Computed values

When the 13 O atoms (those within 4 Å of the defect) at an O vacancy (charge 0; the missing O was bonded to 3 In and 1 Ga; nearest metals In at 1.9 Å, In at 2.0 Å, In at 2.5 Å, Ga at 2.5 Å and Ga at 2.9 Å) in amorphous form of InGaZnO₄ is calculated with r2SCAN (remark: not checked against measurements; a learned potential made the glass), the mean initial-state O 1s binding-energy shift (relative to the same atoms without the defect) is -0.05 eV.

When a vacancy on Sb's site in AlSb [F-43m] (charge +3, no free-carrier scattering, 1e20 defects/cm³, 300 K, relaxation-time approximation) is calculated with PBEsol (partly with r2SCAN force constants) + T-matrix and Boltzmann transport (remark: the same calculation in r2SCAN missed its lab check on dopants that give free carriers; the defect's scattering is probably a little low; a lower structure may have been missed; this charge state may not be the stable one), the phonon frequency (below which 50% of the heat is carried) is 0.80 THz and the phonon mean free path (below which 50% of the heat is carried) is 360 nm.